Computed values

CuAl2Se3I (Cm) / PBEsol / average volume per atom 25 Å^3/atom
Ba2AgAuAs2 (#187) / r2SCAN / average volume per atom 28 Å^3/atom